r²SCAN predicts that monoclinic CdZnF4 [#15] has a formation energy of -2.5 eV/atom. r²SCAN predicts that rhombohedral TaCu3Po3Se [#160] has a density of 8.30 g/cm³, an energy above competing phases of 15 meV/atom and a cohesive energy of 3.78 eV/atom. r²SCAN predicts that α-BaZn2As2 [Pnma] has a net magnetic moment of 0.0 μB/atom. r²SCAN predicts that tetragonal CsTi2OTe2 [#123] has a density of 5.37 g/cm³, an energy above competing phases of -16 meV/atom, a cohesive energy of 4.60 eV/atom and a states at Fermi level of 0.31 per eV per atom.